r2SCAN on HSE06 geometries run on monoclinic HfO2, strontium–hydrogen complex (Sr_{Hf}–H_{i}), charge 0, spin 1/2, about C1 symmetry, nucleus: Hf with 7 O at 2.04 to 2.23 Å, 3.06 Å from the atom with the most spin (remark: this charge is never the stable one; the isotropic part lacks core polarization) finished: Hf-177 isotropic HFCC = -7.45 MHz, ¹⁷⁷Hf anisotropic hyperfine parameter b (A∥ = a + 2b) = -0.35 MHz